- clean Cu(111) compared with amorphous SiO<sub>2</sub> with an OH density of 4.1 nm⁻², initial uptake of RuO4 after the inhibitor trimethoxy(phenyl)silane (100 Pa; a full layer wherever it stays), precursor at 10 Pa: transition-state theory on optB88-vdW//r2SCAN+rVV10 (no better than guessing on published processes) (remark: r2SCAN+rVV10 missed its lab check on sticking probabilities; first steps on ideal surfaces, not a film's selectivity; one patch of a glass that a learned potential made; the limits are for a further step that takes 1 s or no time; the slab has a lower form; this approach missed its lab check on selectivity; uptake on Cu(111) may be too high) lower bound on the orders of magnitude by which uptake is faster on Cu(111) than on SiO<sub>2</sub> at 150 °C 10.1, upper end of the range of log10(rate on Cu(111) / rate on SiO<sub>2</sub>) for uptake at 150 °C 22.2